DFT (PBEsol) run on (101)-oriented alpha-cristobalite SiO2 with 4.9 Q3 Si-OH surface sites per nm², band of the antisymmetric N-C stretch of CH3 bonded to N (the higher in wavenumber of 2 such; 2 modes per cell) at the reacting site after the step O-H* + HfCp(NMe2)3 → O-Hf(NMe2)3* + CpH, cell area 1.6 nm² (remark: not checked against measurements; the product may have lower forms; rough, from few k-points) finished: infrared intensity (per cell, summed over both in-plane directions) = 64 km/mol
r2SCAN+rVV10 run on hydroxylated m-HfO2(-111) with 2.3 terminal and 2.3 bridging OH groups per nm², band of the bend of OH bonded to two Hf (mixed with the symmetric Hf-O stretch of OH bonded to two Hf; the 6th highest in wavenumber of 6 such; one mode per cell) at the reacting site after the step O-H* + TaCl5 → O-TaCl4* + HCl, cell area 1.3 nm² (remark: not checked against measurements; the product may have lower forms; less sure, as it couples to atoms that were held) finished: infrared intensity (per cell, field normal to the surface) = 0.8 km/mol
DFT (PBEsol) run on Si3N4 (amorphous, surface NH2: 4.3 nm⁻², surface NH: 4.3 nm⁻²), band of the Si-N stretch of NH2 bonded to Si (mixed with the motion of the slab's own bonds; 4 modes per cell) at the reacting site before the step N-H* + HfCl4 → N-HfCl3* + HCl, cell area 1.2 nm² (remark: not checked against measurements; one small patch, and a learned potential made the glass) finished: infrared intensity (per cell, field normal to the surface) = 36 km/mol
r2SCAN+rVV10 run on hydrogen-terminated Si(001) 2×1 surface, band of the antisymmetric B-H stretch of BH2 bonded to Ge and Si (one mode per cell) at the reacting site after the step BH3(g) + H* → BH2* + H2(g) (at a surface Ge atom next to Si), cell area 2.4 nm² (remark: not checked against measurements; the product may have lower forms) finished: infrared intensity (per cell, field normal to the surface) = 6.4 km/mol
r2SCAN+rVV10 run on bare Mo(110), band of the bend of CH bonded to two C and two Mo (mixed with the C-C stretch of CH bonded to two C and two Mo; C-C stretch of CH bonded to two C and Mo; the 2nd highest in wavenumber of 7 such; one mode per cell) at the reacting site before the step C5H5* + H* → CpH (earlier: CpH dissociates at a bond to H), 1.1 nm² cell (remark: not checked against measurements) finished: infrared intensity (per cell, field normal to the surface) = 0.0 km/mol